compound & case & method & remark & angle of departure from the surface normal as the recoiling InBr₂ comes clear [degrees] & E∥ of InBr₂ as it clears the surface [eV] & rovibrational kinetic energy of InBr₂ as it clears the surface [eV] & slab kinetic energy as InBr₂ clears the surface [eV] & max. displacement in the slab as the InBr₂ group gets clear [Å] \\
\hline
initially bare amorphous InGaZnO4, then modified (O replaced by 2 Br: 3.4 per nm²) & recoil ejection of InBr from the surface, kick along the outward normal to the group InBr as a whole, which has 3 In-O and 2 In-Br bonds to the surface and whose In lies 1.86 Å below the highest atom, 1.16 nm² cell at 0 K, one trajectory after a recoil of 8.879 eV & r2SCAN molecular dynamics & a learned potential made the glass & 44 & 0.52 & 0.25 & 1.51 & 1.20 \\